[r²SCAN] MoNb3S4Se4 (P3m1, no. 156): magnetic moment per atom = 0.0 Bohr magnetons per atom
[GGA-PBEsol] ordered Ba0.5Sr0.5NbO3 (P4/mmm, no. 123), -1.5% biaxial strain in the (001) plane: density of states at the Fermi level = 0.257 states/eV per atom, mean in-plane stress (negative in compression) = -6.196 GPa
[GFN1-xTB (tight binding)] Co3NiSi4 (R3, no. 146), at 12 GPa: mean atomic volume = 11 Å3/atom
[GGA-PBEsol] Sn4CGe3 (Amm2): formation energy = 0.4 eV atom⁻¹
[PBE+D3(BJ)] SbGaNP (Pm), -0.75% uniaxial strain along [001]: calculated E_g = 0.0 eV
[r²SCAN] NaCl-type lanthanum monotelluride, -1.5% biaxial strain in the (110) plane: calculated E_g = 0.0 eV [expt.: unstrained LaTe (NaCl type, Fm-3m): band gap = 0 eV (a metal, no gap)]
[PET-OMat-S (machine-learned potential)] IrRu2Ni (P-6m2, no. 187): second-order elastic constant C44 = 101.8 GPa, Voigt-Reuss-Hill Poisson ratio ν_VRH = 0.299, longitudinal wave velocity of the polycrystalline aggregate = 5.634 km/s, polycrystalline transverse sound velocity = 3.015 km/s, Debye temperature from elastic constants = 422.3 K
[GGA-PBEsol] Au3Ni (Pm-3m, no. 221), on the lattice of Pt3Ni: incompressibility = 305 GPa